Computed values

We ran PBEsol, with HSE06's band energies on KSbO3 (space group R-3) and found that its hole weighted mobility μ_w (mobility × DOS mass^(3/2)) is 56 cm²/(V s) and its μ_h ⊥ c (tetragonal, trigonal or hexagonal) is 1 cm²/(V s).
We ran PBEsol, with HSE06's band energies on chalcopyrite MgGeP2 and found that its hole weighted mobility μ_w (mobility × DOS mass^(3/2)) is 91 cm²/(V s) and its μ_h ⊥ c (tetragonal, trigonal or hexagonal) is 250 cm²/(V s).